At the HSE06 level, a magnesium-on-aluminum substitution in RuAl2 in Fddd (substituted fraction x = 1/16) (remark: doubtful: it includes the strain energy of another functional's geometry) shows a substitution energy E_sub of 1.7 eV. According to PBEsol, a chlorine-on-tellurium substitution (site 2 of 2) in La8Ge3AsTe4 in R-3m (substituted fraction x = 1/8) has a substitution energy E_sub of -0.4 eV. According to rVV10, a cadmium-on-indium substitution in β-InSe (substituted fraction x = 1/16) (remark: doubtful) has a substitution energy E_sub of 0.5 eV. According to r2SCAN+D3(BJ)+SOC, an arsenic-on-tellurium substitution (next to 1 Hg and 3 Mg) in MgHg3SeTe3 in R3m (substituted fraction x = 1/12) has a substitution energy E_sub of 1.3 eV. At the mBEEF level, Pt substituting for Pd (9-fold site) in CaPd4Al6 in P-6m2 (1 in 12) (remark: doubtful: it includes the strain energy of another functional's geometry) shows a substitution energy E_sub of -0.8 eV. At the MS-B86bl level, a copper-on-iron substitution in FeB4 in Pnnm (substituted fraction x = 1/8) (remark: doubtful: it includes the strain energy of another functional's geometry) shows a substitution energy E_sub of 3.0 eV. According to rVV10, Y substituting for Ta in Hf2TaS4Se2 in P3m1 (1 in 4) has a substitution energy E_sub of -2.6 eV. According to PET-OMAD-S (machine-learned potential), a cadmium-on-gold substitution (6-fold site) in Ca2Au9Sn in C2/m (substituted fraction x = 1/27) (remark: doubtful: the cells may differ in a second way, such as a distortion that only some of them made, so their differences needn't come from the stated change) has a substitution energy E_sub of 0.2 eV. At the LDA level, a tungsten-on-germanium substitution in Bi2Ge3O9 in P6_3/m (substituted fraction x = 1/6) (remark: doubtful: it includes the strain energy of another functional's geometry) shows a substitution energy E_sub of -0.1 eV. According to HSE06+D3(BJ), a bismuth-on-selenium substitution (site 8 of 10) in Ta2Nb2MoSe10 in Cm (substituted fraction x = 1/30) (remark: doubtful: the cells may differ in a second way, such as a distortion that only some of them made, so their differences needn't come from the stated change) has a substitution energy E_sub of 1.5 eV. According to HSE06, an iridium-on-platinum substitution in L1₂-ordered Pt3Ag (substituted fraction x = 1/24) has a substitution energy E_sub of 0.7 eV. At the MACE-MPA-0 (machine-learned potential) level, a carbon-on-nitrogen substitution (next to 1 Hf and 5 Ti) in HfTi5N4 in P-1 (substituted fraction x = 1/12) shows a substitution energy E_sub of 1.8 eV.